the study of a defect (r2SCAN, against HSE06's band edges) gives Cu on Mg's site in MgBe2S3 in Cc a defect formation energy E_f (EF at midgap, most favorable chemical potentials) of -0.08 eV.
the study of a defect (r2SCAN+rVV10, against HSE06's band edges, with one trapped carrier's self-interaction removed) predicts that P on Te's site in MgTe in F-43m has a defect formation energy E_f (EF at midgap, most favorable chemical potentials) of 0.71 eV.
the study of a defect (r2SCAN, against HSE06's band edges) gives argon in an interstitial position (Arᵢ) in orthorhombic Y₂TiO₅ in Pnma a defect formation energy E_f (EF at midgap, most favorable chemical potentials) of 2.80 eV and a formation energy of the interstitial with the Fermi level at midgap, referenced to the pure element of 2.80 eV.
the study of a defect (r2SCAN, against HSE06's band edges) predicts that a carbon-on-phosphorus substitution (CP) in Be₂Ge₂As₃P in C2 has a defect formation energy E_f (EF at midgap, most favorable chemical potentials) of 1.74 eV and an E_form (lowest-energy defect site, midgap EF, growth conditions favouring the defect) of 1.74 eV.
the study of a defect (r2SCAN, against HSE06's band edges, with one trapped carrier's self-interaction removed) gives zinc in an interstitial position (Znᵢ) in hafnium titanate in P2₁2₁2 a defect formation energy E_f (EF at midgap, most favorable chemical potentials) of -1.12 eV and a formation energy of the interstitial with the Fermi level at midgap, referenced to the pure element of -1.12 eV.
the study of a defect (r2SCAN, against HSE06's band edges) gives nitrogen in an interstitial position (Nᵢ) in GaAl₇O₁₂ in R3̄ a defect formation energy E_f (EF at midgap, most favorable chemical potentials) of 7.97 eV and a formation energy of the interstitial with the Fermi level at midgap, referenced to the pure element of 6.94 eV.
the study of a defect (r2SCAN+rVV10, against HSE06's band edges) gives silver in an interstitial position (Agᵢ) in In₂AsP in P4̄m2 a defect formation energy E_f (EF at midgap, most favorable chemical potentials) of 1.11 eV and a formation energy of the interstitial with the Fermi level at midgap, referenced to the pure element of 1.11 eV.
the study of a defect (r2SCAN, against HSE06's band edges) gives fluorine in an interstitial position (Fᵢ) in ZrSnO₄ in Cmmm a defect formation energy E_f (EF at midgap, most favorable chemical potentials) of 2.68 eV and a formation energy of interstitial F at mid-gap, referenced to elemental F of -0.12 eV.
the study of a defect (r2SCAN, against HSE06's band edges) gives lithium in an interstitial position (Liᵢ) in MgZn₂S₃ in Cmc2₁ a defect formation energy E_f (EF at midgap, most favorable chemical potentials) of 0.50 eV and a formation energy of the interstitial with the Fermi level at midgap, referenced to the pure element of -0.78 eV.
the study of a defect (r2SCAN, against HSE06's band edges) predicts that interstitial O in AgAsS in Pnma has a defect formation energy E_f (EF at midgap, most favorable chemical potentials) of 1.24 eV and a formation energy of the interstitial with the Fermi level at midgap, referenced to the pure element of -0.87 eV.
the study of a defect (r2SCAN, against HSE06's band edges) gives lithium in an interstitial position (Liᵢ) in BeCN₂ in I4̄m2 a defect formation energy E_f (EF at midgap, most favorable chemical potentials) of 2.17 eV and a formation energy of the interstitial with the Fermi level at midgap, referenced to the pure element of 0.35 eV.
the study of a defect (r2SCAN, against HSE06's band edges) gives a Na-for-Sc substitution in Ba₅Sc₆O₁₄ (barium scandium oxide) in #36 a defect formation energy E_f (EF at midgap, most favorable chemical potentials) of 0.95 eV.
the study of a defect (r2SCAN, against HSE06's band edges) predicts that fluorine in an interstitial position (Fᵢ) in Bi₂O₂(SO₄) in C2/c has a defect formation energy E_f (EF at midgap, most favorable chemical potentials) of 1.26 eV and a formation energy of the interstitial with the Fermi level at midgap, referenced to the pure element of -1.55 eV.
the study of a defect (r2SCAN, against HSE06's band edges, with one trapped carrier's self-interaction removed) predicts that zinc in an interstitial position (Znᵢ) in CeNBr in P4/nmm has a defect formation energy E_f (EF at midgap, most favorable chemical potentials) of 0.53 eV and a formation energy of the interstitial with the Fermi level at midgap, referenced to the pure element of 0.53 eV.
the study of a defect (r2SCAN, against HSE06's band edges) predicts that interstitial Ga in LaTa7O19 in P-6c2 has a defect formation energy E_f (EF at midgap, most favorable chemical potentials) of -1.91 eV and a formation energy of the interstitial with the Fermi level at midgap, referenced to the pure element of -1.91 eV.
the study of a defect (r2SCAN, against HSE06's band edges) predicts that Pd on Al's site in Na3Ca3AlP4 in P63mc has a defect formation energy E_f (EF at midgap, most favorable chemical potentials) of 1.61 eV.
the study of a defect (r2SCAN, against HSE06's band edges) predicts that a nitrogen-on-oxygen substitution (NO) in silicon dioxide in Cm has a defect formation energy E_f (EF at midgap, most favorable chemical potentials) of 2.54 eV.
the study of a defect (r2SCAN, against HSE06's band edges) predicts that a vanadium-on-copper substitution in Cu₂GeTeS₂ in Imm2 has a defect formation energy E_f (EF at midgap, most favorable chemical potentials) of 1.88 eV.
the study of a defect (r2SCAN+rVV10, against HSE06's band edges) gives interstitial Cd in Ag2CdSiSe3S in Cm a defect formation energy E_f (EF at midgap, most favorable chemical potentials) of 2.29 eV and a formation energy of the interstitial with the Fermi level at midgap, referenced to the pure element of 1.28 eV.
the study of a defect (r2SCAN, against HSE06's band edges) gives chlorine in an interstitial position (Clᵢ) in Al₂AsP in P4̄m2 a defect formation energy E_f (EF at midgap, most favorable chemical potentials) of 3.61 eV and a formation energy of the interstitial with the Fermi level at midgap, referenced to the pure element of 1.65 eV.
the study of a defect (r2SCAN, against HSE06's band edges) gives hydrogen in an interstitial position (Hᵢ) in Au₃SnP₇ in P2₁/m a defect formation energy E_f (EF at midgap, most favorable chemical potentials) of 1.53 eV.
the study of a defect (r2SCAN, against HSE06's band edges) predicts that a copper-on-cadmium substitution (CuCd) in beta-cadmium diphosphide in P4₃2₁2 has a defect formation energy E_f (EF at midgap, most favorable chemical potentials) of 0.35 eV.
the study of a defect (r2SCAN, against HSE06's band edges) gives a titanium-on-silicon substitution (TiSi) in Si₁₉Te₈ in R3c a defect formation energy E_f (EF at midgap, most favorable chemical potentials) of 2.05 eV.
the study of a defect (r2SCAN, against HSE06's band edges) predicts that a silver-on-aluminum substitution (AgAl) in aluminum monoxycarbide in R3̄m has a defect formation energy E_f (EF at midgap, most favorable chemical potentials) of 1.73 eV and an E_form (lowest-energy defect site, midgap EF, growth conditions favouring the defect) of 1.73 eV.